With GGA-PBEsol, we obtain for hcp Cd in P63/mmc (at 2 GPa) a mean density of states in a window of roughly ±0.2 eV centred on EF of 0.213 states/eV per atom and a ⟨vF⟩ of 14.39 10⁵ m/s.
Calculations on GaIn₂ in Fm3̄m (on the lattice of PtIn2) with WC yield a mean density of states in a window of roughly ±0.2 eV centred on EF of 0.443 states/eV per atom.